| Compound | Space group | Theory | Remark | Ca s-orbital share of the PDOS at E_F [%] | Ca p contribution to the projected density of states at the Fermi level [%] | Percentage Ca d character of the projected density of states at the Fermi level [%] | Ag s-orbital share of the PDOS at E_F [%] | Ag p contribution to the projected density of states at the Fermi level [%] | Percentage Ag d character of the projected density of states at the Fermi level [%] |
|---|---|---|---|---|---|---|---|---|---|
| CaAg2 | Imma | r2SCAN | not checked against measurements | 26 | 6 | 13 | 28 | 22 | 6 |